Calculated properties

HSE06 predicts that ZrAgZn6 [P4/mmm] has a calculated energy gap of 0.00 eV.
r²SCAN gives Al3Ga4N4As3 [Imm2] an average DOS within approximately ±0.4 eV of the Fermi level of 0.084 states/eV per atom.
MACE-MPA-0 (machine-learned potential) predicts that BaMg5Au2 [Immm] has a ΔHf of -0.44 eV atom⁻¹.
optB88-vdW gives HfSn2S4Se2 [Cm] a calculated direct band gap of 1.090 eV.
SevenNet-0 (machine-learned potential) gives Pb4S2SeTe [R-3m] (R-3m order with 20% unlike pairs) a Debye temperature derived from elastic moduli of 173.7 K.
MACE-MPA-0 (machine-learned potential) gives ErCoC [P42/mmc] (+1.6% uniaxial strain along [100], other dimensions held) an energy relative to the unstrained structure of 4.086 meV atom⁻¹ and a uniaxial stress (+ tensile, − compressive) of 5.441 GPa.
PBEsol gives GaAl4BP6 [P3m1] an average electron effective mass of 0.23 mₑ.
HSE06 gives PdCo2Pt5Ni2 [P2/m] (-1% uniaxial strain along [100]) a calculated energy gap of 0.00 eV.
PBEsol predicts that Mo2AlC MAX phase [P63/mmc] has an atomic volume of 13.0 Å^3/atom.
rSCAN gives PbGe2Br6 [C2/m] (remark: doubtful: it includes the strain energy of another functional's geometry) a ΔHf of -0.83 eV atom⁻¹.
PBEsol predicts that BaIrO2 [Cmcm] (+2% biaxial strain in the (010) plane, other dimensions held) has a calculated energy gap of 0.00 eV.
OFR2 predicts that Sr2LaSnO [P4/mmm] has an average DOS within approximately ±0.2 eV of the Fermi level of 0.483 states/eV per atom.
MACE-MPA-0 (machine-learned potential) gives ScPt2Ga [Cmcm] an atomic volume of 16.9 Å^3/atom.
PET-OMAD-S (machine-learned potential) gives Ti2PdNi3Al2 [P3m1] (+2% uniaxial strain along [1-100]) an energy relative to the unstrained structure of 2.824 meV atom⁻¹ and a uniaxial stress (+ tensile, − compressive) of 3.322 GPa.
OFR2 gives Hf5Mo2 [I4/mmm] (remark: doubtful: it includes the strain energy of another functional's geometry) a ΔHf of 0.01 eV atom⁻¹.
AM05 predicts that scandium sesquioxide [C2/m] (remark: doubtful: it includes the strain energy of another functional's geometry) has a ΔHf of -3.47 eV atom⁻¹. Measurements on Sc2O3 (Ia-3) find a formation enthalpy of -1906.7 kJ/mol (298 K).